Crystal  Space group  Functional  Result
Zn₄NiSe₅  #1  HSE06 hybrid DFT  calculated E_gap 1.84 eV
ordered Rb₁.₅K₀.₅MgH₄  #164  r2SCAN meta-GGA  mn* parallel to the (001) plane 0.72 m0; electron effective mass along c 0.54 m0
BaSr₂Al₂P₄  #12  r2SCAN+rVV10  average QTAIM charge of Ba 1.34 e; average QTAIM charge of Sr 1.45 e; average QTAIM charge of Al 2.10 e; average QTAIM charge of P -2.11 e
VRuIr2  P4/mmm  r2SCAN meta-GGA  bulk elastic modulus 334 GPa
Sc₃Mg₂Ru  #123  r2SCAN meta-GGA  reflectivity at 450 nm 50 %; reflectivity at 550 nm 49 %; reflectivity at 633 nm 55 %; reflectivity at 650 nm 56 %
Zr  #194  r2SCAN meta-GGA  real relative permittivity (n² − k²) at 633 nm -3.6; ε″(633 nm) 19
Tl2CoGeO6  R3  r2SCAN+U  main component Vzz of the EFG tensor at Co 9.55 ×10²¹ V/m²; EFG asymmetry parameter η at the Co site 0.00; Co quadrupolar coupling magnitude 96.9 MHz; frequency of the uppermost Co NQR line 20.8 MHz; main component Vzz of the EFG tensor at Ge 0.47 ×10²¹ V/m²; EFG asymmetry parameter η at the Ge site 0.01
K₂EuSi₄O₁₀F  #11  HSE06 hybrid DFT  calculated lowest direct bandgap 4.25 eV